Q: What does r2SCAN ΔSCF give for a Zr–Hf defect pair (Zr_Al–Hf_Al) in corundum (Al2O3) (charge 0, atom: Zr with 6 O at 2.08 to 2.19 Å and 1 Hf at 2.60 Å, part of the defect) (remark: such values missed their lab check, which had only other elements)?
A: The initial-state part of the Zr 3d shift (relative to Zr on Al's site at charge +1) is -2.98 eV.